Computed values

Crystal, Space group, Case, Functional, Remark, Result
gaseous CdS, -, name: cadmium monosulfide, binary-encounter-Bethe (BEB) theory on G0W0 levels//ωB97X-D3(BJ), this method missed its lab check, peak total electron-impact ionisation cross-section 10.1 Å²
beryllium at the coincidence-lattice interface between the (001) faces of Mo and TiN, -, "most stable site, solute coverage 1 atom per 0.79 nm², 8:9 coincidence cell, 45° rotation, TiN strained -0.7% and -0.7%", DFT (r2SCAN), "an idealized interface, with no sites tried inside the TiN", minimum Be-Mo distance from the solute 2.53 Å; minimum Be-Ti distance from the solute 2.60 Å; Bader partial charge of the Be impurity atom 0.46 e; Voronoi volume of the Be solute 14.0 Å^3
cubic gallium arsenide, -, "substitutional C impurity at the As site adjacent to an As-site vacancy (CAs–VAs), M_tot = 0 μ_B at q = +2, M_tot = 1 μ_B at q = +1", HISS + one-dimensional multiphonon theory with HSE06 coupling, "one charge is never the lowest (negative U); from an extrapolated curve; such values missed their lab check badly, and real capture can be far faster", hole capture cross section by direct multiphonon emission at 300 K for the defect in charge state +1 2.9e-16 cm²
α-gallium oxide, -, "substitutional N impurity at the O site (NO), q = +5, N relaxed off-site to a vacancy–interstitial-like geometry, no electron–phonon scattering, defect density 1e20 cm⁻³", PBEsol (partly with r2SCAN force constants) + T-matrix and Boltzmann transport, the same calculation in r2SCAN missed its lab check on dopants that give free carriers, "average phonon-defect relaxation rate 1/τ at 1.5 THz, mass mismatch only 0.00020 ns⁻¹; average phonon-defect relaxation rate 1/τ at 2 THz, mass mismatch only 0.00059 ns⁻¹; average phonon-defect relaxation rate 1/τ at 3 THz, mass mismatch only 0.0026 ns⁻¹; average phonon-defect relaxation rate 1/τ at 4 THz, mass mismatch only 0.0051 ns⁻¹; average phonon-defect relaxation rate 1/τ at 6 THz, mass mismatch only 0.0042 ns⁻¹; average phonon-defect relaxation rate 1/τ at 8 THz, mass mismatch only 0.27 ns⁻¹"
dissociation of adsorbed Rh(C2H4)2 into adsorbed Rh(C2H4) and C2H4 on the Al/Rh-terminated RhAl(110) surface bearing 4.0 Al(CH3) per nm², -, supercell area of 1.01 nm², rev-vdW-DF2, this method missed its lab check on clean surfaces' barriers, "TS energy shift, covered minus clean surface, gas-referenced -0.37 eV"
reaction Ir(acac)3* → Ir(acac)2* + acac* on Ir(111) predosed with 3.1 C2H5 per nm², -, "1.61 nm² cell, acac: acetylacetonate", harmonic transition-state theory on optB88-vdW//rev-vdW-DF2, "the same calculation in rev-vdW-DF2 missed its lab check on clean surfaces' barriers; any barrier to entering the layer is left out; DFT didn't follow the whole path; may be too fast, as any rise to the separated fragments isn't counted", "log10 of the reactive uptake coefficient at 300 °C, excluding site blocking by the layer -10.3"
wurtzite ZnO(10-10) bearing 11.9 F per nm² after fluorination, -, "Hf atom (bonded to 4 Cl, and to O and F of the surface) of intact adsorbed HfCl4, adsorbed at an areal density of 0.75/nm²", HSE06 ΔSCF on r2SCAN+rVV10 geometries, "its lab check passed, but had no case like this; the surface is metastable, as it has a lower form; its calibration, in a metal, may not carry over; at best metastable, as a reacted form is lower; a bond of the surface opens; less sure for a transition metal in a compound", "Hf 4f7/2 binding energy (referenced to the vacuum level of the adsorbate-free surface, calibrated to one measured line) 24.22 eV"
cubic molybdenum (Mo), "Im-3m, No. 229", "substitutional Cl-Cl pair on Mo sites, supercell of 108 sites, pair 4.46 Å apart on sites 4.46 Å apart, no host atom adjacent to both", DFT (r2SCAN), -, change in relaxation volume upon pair formation 0.6 Å^3; largest shift in position of any host atom 0.09 Å; Bader charge on Cl -0.79 e; shorter of the 2 distinct Cl–Mo nearest-neighbour distances 2.46 Å; distance from chlorine to the closest molybdenum atom (greater of 2 distinct values) 2.47 Å; Cl displacement from the ideal lattice site (smaller of 2 distinct values) 0.47 Å